the gas-phase dissociation AlH2(SMe)⁺ → AlH(SMe)⁺ + H was studied in ωB97M-V//ωB97X-D3(BJ) (remark: not checked against measurements), where its energy of dissociation at 0 K equals 1.41 eV. Within ωB97M-V//ωB97X-D3(BJ), loss of CO from gas-phase SiH₂(CO)⁺ to form SiH₂⁺ (remark: not checked against measurements) is found to have an energy of dissociation at 0 K of 1.52 eV. the gas-phase dissociation ZnEt(NMe2)⁺ → ZnEt⁺ + NMe2 was studied in ωB97M-V//ωB97X-D3(BJ) (remark: not checked against measurements; a structure keeps a stray imaginary mode), where its energy of dissociation at 0 K equals 2.60 eV. Within ωB97M-V//ωB97X-D3(BJ), cleavage of the free Ge(SiH₃) cation into Ge⁺ and a neutral SiH₃ fragment (remark: not checked against measurements) is found to have an energy of dissociation at 0 K of 2.57 eV. Within ωB97M-V//ωB97X-D3(BJ), the gas-phase dissociation C6F12O⁺ → i-C3F7⁺ + CF3CF2CO (parent molecule: perfluoro(2-methyl-3-pentanone)) (remark: not checked against measurements) is found to have an energy of dissociation at 0 K of 2.13 eV. the gas-phase dissociation PCl2(OiPr)⁺ → PCl(OiPr)⁺ + Cl was studied in ωB97M-V//ωB97X-D3(BJ) (remark: not checked against measurements), where its energy of dissociation at 0 K equals 1.64 eV. Within ωB97M-V//ωB97X-D3(BJ), the gas-phase dissociation PhCOOH⁻ → C7H5O2 (SMILES [O]C(=O)c1ccccc1) + H⁻ (parent molecule: benzoic acid) (remark: not checked against measurements) is found to have an energy of dissociation at 0 K of 4.07 eV. Within ωB97M-V//ωB97X-D3(BJ), the gas-phase dissociation SiH3(NEt2)⁺ → SiH2(NEt2)⁺ + H (remark: not checked against measurements) is found to have an energy of dissociation at 0 K of 1.98 eV.